DFT results

formula, space group, case, theory, remark, calculated band gap E_g [eV]
Pb2ZrSnO6, Pmm2, -1% biaxial strain in the (001) plane, GW (G0W0@r²SCAN), "doubtful: the step to a band edge, which was taken from another method's bands, may not hold here", 3.47
orthorhombic Zr2TiV6Mn3, Immm, "under uniaxial strain of +1% in the [001] direction, other dimensions fixed", HSEsol, -, 0.00
Ca2Al2O5, Immm, on the lattice of Sr2Al2O5, r²SCAN+rVV10, -, 2.62
hexagonal NbSi, P63/mmc, -, optB88-vdW, -, 0.00